gaseous ScH(tBu)2, name: bis(tert-butyl)hydridoscandium by r²SCAN-D4//ωB97X-D3(BJ) (remark: not checked against measurements) -> vertical ionization energy 6.94 eV, adiabatic ionization energy 6.45 eV, adiabatic electron affinity (the anion is rearranged) 0.56 eV, anion vertical detachment energy (the anion is rearranged) 0.93 eV
gaseous Zr(NMe2)3(OSiH3), name: tris(dimethylamido)(siloxo)zirconium by r²SCAN-D4//ωB97X-D3(BJ) (remark: not checked against measurements) -> vertical ionization energy 7.23 eV, adiabatic ionization energy 6.75 eV
gaseous NbCl5(NMe3), name: pentachloro(trimethylamine)niobium by r²SCAN-D4//ωB97X-D3(BJ) (remark: not checked against measurements) -> vertical ionization energy 9.72 eV, adiabatic ionization energy (the cation is in loosely held pieces) 7.94 eV, vertical electron affinity 2.24 eV, adiabatic electron affinity 2.67 eV, anion vertical detachment energy 2.77 eV
gaseous TaEtCl3, name: trichloro(ethyl)tantalum by CCSD(T)//ωB97X-D3(BJ) (remark: not checked against measurements) -> vertical ionization energy 7.08 eV, adiabatic ionization energy (the cation is rearranged) 6.68 eV, vertical electron affinity 1.05 eV
gaseous MoCl5(py), name: pentachloro(pyridine)molybdenum by r²SCAN-D4//ωB97X-D3(BJ) (remark: not checked against measurements) -> vertical ionization energy 8.12 eV, adiabatic ionization energy 8.10 eV, vertical electron affinity 3.15 eV, adiabatic electron affinity 3.51 eV, anion vertical detachment energy 3.55 eV
gaseous PCl2(NiPr2), name: dichloro(diisopropylamino)phosphine by r²SCAN-D4//ωB97X-D3(BJ) (remark: not checked against measurements) -> vertical ionization energy 8.50 eV, adiabatic electron affinity 1.00 eV, anion vertical detachment energy 3.12 eV
gaseous V(SiMe3)Cl3, name: trichloro(trimethylsilyl)vanadium by PBE0-D3(BJ)//ωB97X-D3(BJ) (remark: not checked against measurements) -> vertical ionization energy 8.27 eV, adiabatic ionization energy (the cation is rearranged) 6.54 eV, vertical electron affinity 2.52 eV, adiabatic electron affinity 3.13 eV, anion vertical detachment energy 3.58 eV
gaseous MgCp(OSiMe3), name: (cyclopentadienyl)(trimethylsiloxo)magnesium by ωB97M-V//ωB97X-D3(BJ) (remark: not checked against measurements) -> vertical ionization energy 9.05 eV, adiabatic ionization energy (the cation is rearranged) 8.56 eV, adiabatic electron affinity 0.08 eV, anion vertical detachment energy 0.86 eV
gaseous Si(NCO)4, name: tetrakis(isocyanato)silane by r²SCAN-D4//ωB97X-D3(BJ) (remark: not checked against measurements; this method's vertical and adiabatic electronic energies are in an impossible order, so at least one is poor) -> vertical ionization energy 10.30 eV, adiabatic ionization energy 10.40 eV
gaseous Hf(GeH3)(NMe2)3, name: tris(dimethylamido)(germyl)hafnium by B2GP-PLYP-D3(BJ)//ωB97X-D3(BJ) (remark: not checked against measurements) -> vertical ionization energy 8.22 eV, adiabatic ionization energy 7.44 eV
gaseous PH(NEt2)2, name: bis(diethylamino)phosphine by r²SCAN-D4//ωB97X-D3(BJ) (remark: not checked against measurements) -> vertical ionization energy 7.30 eV, adiabatic ionization energy 6.75 eV
gaseous Ge(hmds)2, name: bis(bis(trimethylsilyl)amido)germanium by r²SCAN-D4//ωB97X-D3(BJ) (remark: not checked against measurements) -> vertical ionization energy 7.28 eV, adiabatic ionization energy 6.87 eV, vertical electron affinity 0.32 eV, adiabatic electron affinity 0.96 eV, anion vertical detachment energy 1.41 eV